- lead(II) oxide, 2D form, uniaxial ε = +0.5% along the shortest lattice translation: PBE0@PBE theoretical lowest direct bandgap 4.668 eV